r²SCAN ΔSCF on r²SCAN+rVV10 geometries run on bare a-Al₂O₃ surface, F atom (in CF; bonded to C) of reacted CF2 (split into CF (on Al and O) and F (on Al)), coverage = 0.90/nm2 (remark: not checked against measurements; one small patch, and a learned potential made the glass; other products may be lower) finished: ΔBE(F 1s) vs. F bonded to C in CF₂(g) = -2.20 eV, initial-state contribution to the F 1s core-level shift relative to F bonded to C in gas-phase CF₂ = -0.70 eV, final-state term of ΔBE(F 1s) vs. gas-phase CF₂ (reference F bonded to C) = -1.50 eV